{"formula": "Zr-doped Σ5 (001) twist grain boundary in bcc Mo", "case": "0.99 nm² per solute atom", "xc": "PBEsol", "remark": "the same calculation in r2SCAN missed its lab check", "minimum segregation energy over all sites, relative to a substitutional site in bulk Mo (negative if bound) [eV]": -0.53}